Simulation summary

## T-phase (P42/nmc) HfO$_{2}$ (100) film with 8 layers of metal ions and vacuum on both sides, indexed with a = 3.6 Å, b = 3.6 Å, c = 5.2 Å, coverage of 3 NH$_{3}$ per 37 Å² on each surface
r2SCAN+rVV10 results
remark: not checked against measurements; some molecules are loosely bound and turn easily; sensitive to the arrangement of H
average net cation charge from Bader analysis in cation layer 7, counted from the termination with the higher vacuum level: 2.67 e
average net cation charge from Bader analysis in cation layer 8, counted from the termination with the higher vacuum level: 2.62 e

## a free-standing (011) film of 16 cation layers cut from monoclinic (P21/c) Hf0.5Zr0.5O2, Hf and Zr in alternate planes, bare
r2SCAN+rVV10 results
remark: not checked against measurements
average net cation charge from Bader analysis in cation layer 7, counted from the termination with the higher vacuum level: 2.66 e
average net cation charge from Bader analysis in cation layer 8, counted from the termination with the higher vacuum level: 2.66 e
average net cation charge from Bader analysis in cation layer 9, counted from the termination with the higher vacuum level: 2.66 e
average net cation charge from Bader analysis in cation layer 10, counted from the termination with the higher vacuum level: 2.66 e
average net cation charge from Bader analysis in cation layer 11, counted from the termination with the higher vacuum level: 2.66 e
average net cation charge from Bader analysis in cation layer 12, counted from the termination with the higher vacuum level: 2.66 e